Computed values

Within RPBE//r²SCAN+rVV10, the reaction O-MoCl2(OH)2* + H2O → O-MoCl(OH)3* + HCl (co-reactant's ligand exchange; following O-H* + MoCl5 → O-MoCl4* + HCl and then O-MoCl4* + H2O → O-MoCl3(OH)* + HCl and then O-MoCl3(OH)* + H2O → O-MoCl2(OH)2* + HCl; the grafted Mo is bonded to one O of the surface) on α-cristobalite SiO2(101) with 4.9 single silanols per nm² (1.63 nm² cell) (remark: r2SCAN+rVV10 missed its lab check on barriers; a lower path may exist; other bonds change too) is found to have an E_a from the adsorbed state of 0.50 eV, an E_TS relative to separated reactants of 0.27 eV, an E_b,rev from an intermediate state of 0.44 eV and an energetic span of the reaction path, desorption included (largest rise from any state to a later one) of 0.50 eV.